## KIF4 [Fmmm], Te_I defect, 1 in every 4 substituted
DFT (LDA) results
net spin moment of the cell: 1 μB
largest spin moment on one atom: 0.634 μB

## ilmenite ZnSnO3, Bi_Sn defect, 1 in every 8 substituted
DFT (LDA) results
remark: doubtful
net spin moment of the cell: 0.926 μB

## MgZnGe2O6 [R3], neutral Mg_Ge defect (site 2 of 2), 40-atom simulation cell
PBEsol+U results
net spin moment of the cell: 2 μB
largest spin moment on one atom: 0.181 μB

## InGaP2 [P3m1], neutral V_P defect (next to 1 Ga and 3 In), 36-atom simulation cell
DFT (LDA) results
remark: doubtful
net spin moment of the cell: 0.238 μB
largest spin moment on one atom: 0.033 μB

## TiO2 [Fd-3m], Yb_Ti defect, 25% Yb doping
DFT-PBE results
net spin moment of the cell: 2 μB
largest spin moment on one atom: 0.922 μB

## InGaAlN3 [P3m1], Cd substituting for Al, 1 in 4
WC results
remark: doubtful
net spin moment of the cell: 0.283 μB
largest spin moment on one atom: 0.021 μB

## SiC [P3m1], P_C defect (site 1 of 5), 1 in every 20 substituted
DFT-PBE results
remark: doubtful
net spin moment of the cell: 0.125 μB
largest spin moment on one atom: 0.005 μB

## ScInN2 [P4/mmm], neutral V_Sc defect, 32-atom simulation cell
DFT (LDA) results
remark: doubtful: the moment doesn't fit the electron count, so bands are partly filled on this k-mesh
net spin moment of the cell: 0.534 μB
largest spin moment on one atom: 0.117 μB

## KCoO2 [Cmme], neutral V_Co defect, 32-atom simulation cell
DFT (LDA) results
remark: doubtful: the moment doesn't fit the electron count, so bands are partly filled on this k-mesh
net spin moment of the cell: 1.222 μB
largest spin moment on one atom: 2.225 μB

## GeSn5N8 [F-43m], neutral N vacancy (next to 4 Sn), 28-atom cell
DFT-PBEsol results
remark: doubtful
net spin moment of the cell: 0.185 μB
largest spin moment on one atom: 0.027 μB

## Bi2TeI [R-3m], Cl substituting for Te, 12.5% Cl
r2SCAN+D3(BJ) results
remark: doubtful: the moment doesn't fit the electron count, so bands are partly filled on this k-mesh
net spin moment of the cell: 0.778 μB
largest spin moment on one atom: 0.085 μB

## Ga6PAs5 [P3m1], neutral V_As defect (site 2 of 5), 36-atom simulation cell
DFT-PBEsol results
remark: doubtful
net spin moment of the cell: 0.469 μB
largest spin moment on one atom: 0.053 μB